compound, symmetry, case, theory, remark, result
Y3Cu2In3, No. 157, "neutral In on the Cu site, supercell size: 24 atoms, reference: pure elements", GGA-PBEsol, -, formation energy 0.11 eV
LaPdAuAg, No. 160, "(11-20) face, 4.6 Å thick layer", GGA-PBEsol, doubtful, work function 4.21 eV
SnSi3, No. 44, "(010) face, H-terminated 19.8 Å slab", LDA, -, electron affinity 4.16 eV
K2BeO2, No. 14, "(010) face, 11.5 Å thick layer", GGA-PBEsol, -, surface energy 0.42 J/m²
Ta2Rh2In, -, "(001) film, about 8 Å thick (on the ordered crystal's own axes)", LDA, -, density of states within about 0.2 eV of the Fermi level 1.093 states/eV per atom
SrAl, Cmcm, "Cd substituting for Al (4-fold site), 1 in 16", MACE-MPA-0 (machine-learned potential), -, substitution energy -0.14 eV
BiNbO4, No. 15, "(010) face, 5.6 Å thick layer", LDA, -, ionization energy 7.86 eV
RuAl2, No. 139, "substitutional Mn on the Al site, 1 out of 32", r2SCAN+rVV10, -, net spin moment of the cell 4 μB; largest spin moment on one atom 3.821 μB
CaCu2Al2, No. 129, "(100) face, 8.3 Å thick layer", LDA, doubtful: it includes the strain energy of another functional's geometry, surface energy 1.24 J/m²
InGa3Te2Se2, No. 8, "free-standing 2D crystal, 2 layers thick", rev-vdW-DF2, doubtful, electron affinity 5.09 eV
Pd2GaS3, No. 8, -, WC, -, density of states within about 0.4 eV of the Fermi level 0.330 states/eV per atom
Fe6Pt3PdNi2, No. 123, "substitutional Cr on the Fe site (site 1 of 3), with 16.7% chromium", LDA, -, density of states within about 0.4 eV of the Fermi level 1.042 states/eV per atom; spin polarisation near the Fermi level -19.89 %; net spin moment of the cell 14.97 μB; largest spin moment on one atom 2.633 μB
WPd7, I4/mmm, "Pt substituting for Pd (next to 8 Pd and 4 W), 1 in 28", r²SCAN, -, lattice constant a 3.925 Å; lattice constant c 15.50 Å; mean distance from the doped site to its 12 nearest neighbours 2.730 Å; change in volume per atom 0.116 %
B11 TiAu, -, "substitutional Y on the Ti site, 1 out of 16", HSE, -, substitution energy 0.77 eV
Au4In2Sb, R-3m, "(11-20) surface, 3.6 Å film", GGA-PBEsol, -, work function 4.55 eV
NaSr2InBr6, No. 146, "neutral Sr-site vacancy (site 2 of 2), supercell size: 30 atoms, reference: pure elements", LDA, doubtful: a reported test of magnetic order or of stability may not show what is said of it, formation energy 5.48 eV
Sn4BiTe5, No. 87, -, HSE12s, -, density of states within about 0.4 eV of the Fermi level 0.381 states/eV per atom
In3Ga4Sb7, P1, "neutral In vacancy (site 2 of 3), 28-atom cell, from the pure elements", LAK, doubtful: it includes the strain energy of another functional's geometry, formation energy 2.17 eV
HfCl2Br2, No. 13, "substitutional S on the Br site, 1 out of 12", HSE06+D3(BJ), -, calculated widest gap near the Fermi level 2.019 eV; calculated gap between filled and empty levels 1.984 eV; net spin moment of the cell 1 μB; largest spin moment on one atom 0.510 μB
TiV4Cr, No. 12, "(010) face, 10.4 Å thick layer", r2SCAN+rVV10, -, density of states within about 0.2 eV of the Fermi level 1.320 states/eV per atom
MgIn2GeO6, R3, "P substituting for O (site 2 of 2), 1 in 24", HISS, -, calculated widest gap near the Fermi level 2.269 eV; calculated gap between filled and empty levels 2.269 eV; net spin moment of the cell 1 μB; largest spin moment on one atom 0.422 μB
Pt8Ag, No. 162, "(0001) face, 13.6 Å thick layer", r²SCAN, -, work function 5.73 eV
ScPd7Ga2, I4/mmm, -, PET-OMAD-S (machine-learned potential), -, bulk modulus 148 GPa
Ti5C4O, No. 166, "neutral C-site vacancy (site 2 of 2), 40-atom simulation cell", r²SCAN, -, density of states within about 0.4 eV of the Fermi level 0.323 states/eV per atom
Pt4NiCu11, Fmmm, "neutral Cu vacancy (site 3 of 5), 32-atom cell, from the pure elements", r²SCAN, -, formation energy 1.26 eV
MoN, P3m1, "Nb substituting for Mo, 1 in 18", GGA-PBEsol, -, density of states within about 0.4 eV of the Fermi level 0.528 states/eV per atom
NaIBr2, No. 194, "(11-20) face, 11.5 Å thick layer", GGA-PBEsol, -, electron affinity 4.48 eV
Sc3GaCN, No. 164, "substitutional Zn on the Ga site, 1 out of 6", HSE, -, substitution energy 0.67 eV
Sb2Te2Se, No. 8, -, LDA, doubtful: it includes the strain energy of another functional's geometry, energy of mixing from Sb2Te3 and Sb2Se3 in the R-3m structure 10.86 meV/atom
Li2CaBr4, No. 12, "(110) face, 12.1 Å thick layer", r²SCAN, -, surface energy 0.26 J/m²
NaVF4, No. 14, "(001) face, 7.3 Å thick layer", HISS, -, electron affinity 2.73 eV
Ti3Au4Al, No. 139, -, PET-OMat-S (machine-learned potential), -, bulk modulus 131 GPa